Computed values

Within r2SCAN+U+rVV10, MnSiF7 (P21) is found to have a D_calc of 3.13 g/cm3 and a decomposition energy (negative if stable) of 52 meV atom⁻¹.

γ-LiAlO2 was studied in r²SCAN, where its net magnetization equals 0.00 μB/atom.

LuUO4 (P4/mbm) (gap: HSE06, wavelength: 589, thickness: 500) was studied in an independent-particle absorption spectrum (r2SCAN, shifted to HSE06's gap), where its Abbe coefficient equals 16.5.

Within r2SCAN+rVV10, KH4Cl5 (I41/a) is found to have a D_calc of 1.57 g/cm3, a decomposition energy (negative if stable) of 18 meV atom⁻¹ and an E_coh of 2.64 eV per atom.

MnAlO3(OH) (Pmn21) was studied in r2SCAN+U, where its maximum local moment m_max equals 2.55 Bohr magnetons, its μ_0M_s equals 0.00 T and its magnetic energy difference ΔE = E_other − EFM (lowest-energy other order) equals -15 meV per magnetic atom.

AgNO3 (I-4) was studied in r2SCAN+rVV10, where its E_f equals -0.30 eV per atom. Experimentally, AgNO3 (Pbca) has a formation enthalpy of -124.4 kJ/mol, or -0.2579 eV/atom (298 K).

LuOCl (Pmmn) was studied in r²SCAN, where its D_calc equals 5.85 g/cm3, its decomposition energy (negative if stable) equals 54 meV atom⁻¹ and its E_coh equals 6.16 eV per atom.

MgTiB2H2 (R3m) was studied in GGA-PBE, where its B0 equals 144 GPa.

CsPt3Tl (Pmmn) was studied in r²SCAN, where its E_f equals -0.12 eV per atom.

Within r²SCAN, Cs2RbRhF6 (Fm-3m) is found to have a B0 of 39 GPa.

Within rev-vdW-DF2, RbSnClF2 (Cm) is found to have a net magnetization of 0.00 μB/atom.

BaThS6 (Pm-3) (start: r²SCAN) was studied in G0W0@r2SCAN, where its G₀W₀/r²SCAN gap difference Eg(direct) − Eg(fundamental) equals 0.07 eV.

GeTeSe (Cc) was studied in r2SCAN+rVV10, where its atomic volume equals 30.7 Å^3/atom.

Within r²SCAN, BaCrMnAs2 (Cccm) is found to have a net magnetization of 0.00 μB/atom.

Within r2SCAN+U, CoWF6 (R-3) is found to have a net magnetization of 0.12 μB/atom.

Within r2SCAN+rVV10, RbTl2VO4 (Imm2) is found to have an atomic volume of 20.1 Å^3/atom.

GdPd7Si (F-43m) was studied in GGA-PBE, where its atomic volume equals 17.0 Å^3/atom.

Nb2RuP3 (R32) was studied in r²SCAN, where its E_f equals -0.84 eV per atom.

K2Ba(O2)2 (C2/m) was studied in r²SCAN, where its D_calc equals 3.72 g/cm3, its decomposition energy (negative if stable) equals 19 meV atom⁻¹ and its E_coh equals 3.71 eV per atom.

Cs2BaCl4 (I-42d) was studied in r2SCAN+rVV10, where its D_calc equals 3.86 g/cm3, its decomposition energy (negative if stable) equals 31 meV atom⁻¹ and its E_coh equals 3.90 eV per atom. In experiments on Cs2BaCl4 (I-43d), the density is 3.75 g/cm³ (Eu-doped).

CsAsF6 (F-43m) was studied in r²SCAN, where its modulus of elasticity in shear equals 1 GPa and its Young's modulus equals 3 GPa.

Within r²SCAN, GdAuSn (F-43m) is found to have a net magnetization of 0.00 μB/atom.

Within r2SCAN+rVV10, KAuBr2 (Pnma) is found to have a net magnetization of 0.00 μB/atom.

FeSeS (Pca21) was studied in r²SCAN, where its E_f equals -0.37 eV per atom.

Within r²SCAN, Nb5Si3 (P63/mcm) is found to have an E_f of -0.63 eV per atom. When Nb5Si3 (I4/mcm) is measured, the formation enthalpy is -486 kJ/mol (298 K).

SmZn5 (P6/mmm) was studied in GGA-PBE, where its E_f equals -0.30 eV per atom.

CrVSiN4 (Imma) was studied in r²SCAN, where its atomic volume equals 9.2 Å^3/atom.

D019 ZrNi3 (P63/mmc) was studied in r²SCAN, where its D_calc equals 8.65 g/cm3, its decomposition energy (negative if stable) equals -35 meV atom⁻¹, its E_coh equals 5.35 eV per atom and its DOS at the Fermi level equals 0.33 per eV per atom. In the lab, it shows a density of 8.3 g/cm³.

Within r²SCAN, PuNi (Fd-3m) is found to have a D_calc of 16.43 g/cm3, an E_coh of 4.13 eV per atom and a DOS at the Fermi level of 1.39 per eV per atom. In the lab, PuNi (TlI type, Cmcm) shows a density of 12.9 g/cm³ (X-ray).

Cs2RbAgF6 (Fm-3m) was studied in r2SCANh, where its computed smallest direct band-gap energy Eg,dir equals 2.71 eV and its D_calc equals 4.61 g/cm3.

B1 CdS was studied in HSE06, where its computed bandgap equals 1.23 eV. In the lab, CdS (phase not stated) shows a band gap of 2.4 eV (bulk crystal).

Li15Gd2Cu3 (P4/mmm) was studied in GGA-PBE, where its net magnetization equals 0.00 μB/atom.